| Compound | System | Theory | Remark | Work-function-corrected Ga 2p3/2 core-level shift relative to Ga bonded to 3 C in gaseous GaMe3 (adsorbate-free surface Φ added) [eV] |
|---|---|---|---|---|
| adsorbate-free Pd(111) | Ga atom (in CH3Ga; bonded to C, and to 3 Pd of the surface) of reacted GaMe3 (split into CH3Ga (on Pd) and 2 × CH3 (on Pd)), adsorbed at an areal density of 0.95/nm² | RPBE ΔSCF on r²SCAN+rVV10 geometries | not checked against measurements; other products may be lower | -1.70 |